DFT results

subsurface interstitial F under the Al/Co-terminated CoAl(110) surface, the most weakly bound atom of an adsorbed layer of 10.3 F atoms/nm² (7 per cell), with the others left on the surface, most stable site 2.15 to 4.3 Å deep by RPBE on rescaled rev-vdW-DF2 geometries (remark: the same calculation in rev-vdW-DF2 missed its lab check on pure metals; reference state: magnetic, but relaxed without spin; reference state: metastable, as a structure with another adatom moved lies lower) → energy relative to F on the surface 3.98 eV
subsurface interstitial F under the Cu(100) surface, the most weakly bound atom of an adsorbed layer of 10.2 F atoms/nm² (6 per cell), with the others left on the surface, most stable site 2.15 to 4.3 Å deep by rev-vdW-DF2 (remark: this method missed its lab check on pure metals; a host atom moved far off its site; metastable, as a structure with a displaced host atom lies lower) → energy relative to F on the surface 2.52 eV
subsurface F interstitial at the Sc-terminated ScSi(010) surface, axes c < a < b, the most weakly bound atom of an adsorbed layer of 10.3 F atoms/nm² (6 per cell), with the others left on the surface, most stable site 2.15 to 4.3 Å deep by rev-vdW-DF2 (remark: this method missed its lab check on pure metals) → energy relative to F on the surface 1.13 eV
subsurface interstitial F under the Si/Ti-terminated C54-TiSi2(131) surface, axes a < b < c, the most weakly bound atom of an adsorbed layer of 9.5 F atoms/nm² (7 per cell), with the others left on the surface, most stable site up to 2.15 Å deep by rev-vdW-DF2 (remark: this method missed its lab check on pure metals; metastable, as a structure with a displaced host atom lies over 1 eV lower; reference state: metastable, as a structure with a displaced host atom lies lower) → energy relative to F on the surface 3.06 eV